Calculated properties

rSCAN predicts that In2GaP3(010) surface in Imm2 (12.1 Å film) has a computed E_gap of 1.5 eV.
RPBE gives Ge5Si(11-20) surface in P3m1 (6.1 Å film, hydrogen-capped) a computed E_gap of 1.4 eV.